DFT results

formula; case; method; remark; principal ⁷³Ge hyperfine value (smallest in size) [MHz]; principal ⁷³Ge hyperfine value (middle in size) [MHz]; principal ⁷³Ge hyperfine value (largest in size) [MHz]
diamond-cubic germanium; substitutional Cd dopant (Cd(Ge)), at the measured lattice, charge -1, spin 1/2, about Cs symmetry, nucleus: Ge with 3 Ge at 2.42 to 2.43 Å and 1 Cd at 2.51 Å, 4.15 Å from the atom with the most spin; DFT-HSE06; "probably depends on the cell's size; sensitive to the k-mesh; rough, as it's sensitive to the k-mesh; the isotropic part lacks core polarization"; 3.19; 3.97; 4.11